When tricarbonyl(cycloheptatriene)molybdenum adsorbed on a full inhibitor layer of trimethoxy(propyl)silane (bound by Si(nPr)(OMe)3 → SiC5H13O2* + CH3O*; 1.7 per nm²), less one molecule per cell, on clean (100) surface of TiN (1.78 nm² periodic slab model) is calculated with transition-state theory on rev-vdW-DF2//r²SCAN+rVV10 (remark: not checked against measurements; with estimated vibrations), the Arrhenius activation energy of molecular desorption (250 °C) is 1.42 eV, the log10 of the rate constant of molecular desorption in s⁻¹ (150 °C) is 3.3, the log10 of the rate constant of molecular desorption in s⁻¹ (250 °C) is 6.5 and the log10 of the rate constant of molecular desorption in s⁻¹ (350 °C) is 8.7. When Si(NCO)4 adsorbed on a full inhibitor layer of (dimethylamino)trimethylsilane (bound by SiMe3(NMe2) + H* → SiC3H9* + C2H7N; 0.7 per nm²) on amorphous SiO₂ with a methylated surface, used as a model of SiOCH, having 2.8 Si-CH₃ and 1.4 OH per square nanometer (1.45 nm² periodic slab model) is calculated with transition-state theory on HSE06-D3(BJ)//r²SCAN+rVV10 (remark: not checked against measurements; one patch of a glass that a learned potential made; the slab may have a lower form; with estimated vibrations), the Arrhenius activation energy of molecular desorption (250 °C) is 0.74 eV, the log10 of the rate constant of molecular desorption in s⁻¹ (150 °C) is 9.0, the log10 of the rate constant of molecular desorption in s⁻¹ (250 °C) is 10.7 and the log10 of the rate constant of molecular desorption in s⁻¹ (350 °C) is 11.8. When the reaction C2H5S2* → C2H4S + S* + H* at a full inhibitor layer of 1,2-ethanedithiol (bound by ethanedithiol + OH* → C2H5S2* + H2O; 3.3 per nm²) on amorphous HfO₂ with 6.7 OH/nm² (1.19 nm² periodic slab model) is calculated with HSE06-D3(BJ)//r²SCAN+rVV10 (remark: r2SCAN+rVV10 missed its lab check on layers' densities and losses; one patch of a glass that a learned potential made), the activation barrier is 2.30 eV, the reaction energy (to the adsorbed products) is 0.97 eV, the reaction energy (to the separated products) is 1.86 eV and the desorption energy of the gaseous product is 0.89 eV. We ran optB88-vdW//r²SCAN+rVV10 on the reaction HfCp(NMe2)3 → Hf(C5H5)(NMe2)2* + NMe2* (HfCp(NMe2)3 = (cyclopentadienyl)tris(dimethylamido)hafnium) on bare (100) face of copper (1.01 nm² periodic slab model) (remark: r2SCAN+rVV10 missed its lab check on barriers; crowded by its periodic images; the adsorbed molecule has a nearly broken bond) and found that its activation barrier (from the adsorbed state) is 0.71 eV. We ran transition-state theory on rev-vdW-DF2//r²SCAN+rVV10 on bis(ethylcyclopentadienyl)ruthenium adsorbed on a full inhibitor layer of CF3C2H4SH (bound by CF3C2H4SH → C3H4SF3* + ½ H2; 5.7 per nm²) on bare (0001) face of ruthenium (cell footprint 1.57 nm², gas pressure set to 10 Pa) (remark: not checked against measurements; with estimated vibrations) and found that its log10 of the equilibrium fractional coverage by the intact molecule, ignoring reactions (250 °C) is -10.7. When the reaction Hf(NMe2)4 → C8H23HfN4* + H* (by C-H scission; Hf(NMe2)4 = tetrakis(dimethylamido)hafnium) at a full inhibitor layer of butanethiol (bound by BuSH → C4H9S* + ½ H2; 6.1 per nm²) on bare (110) face of tungsten (cell footprint 1.48 nm², gas pressure set to 10 Pa) is calculated with transition-state theory on optB88-vdW//r²SCAN+rVV10 (remark: not checked against measurements; from a constrained structure, not a true saddle; with estimated vibrations), the Arrhenius activation energy of the reaction from the adsorbed state (250 °C) is 7.14 eV, the log10 of the rate constant of the reaction from the adsorbed state in s⁻¹ (250 °C) is -60.3 and the log10 of the reaction probability per collision (250 °C) is -74.0.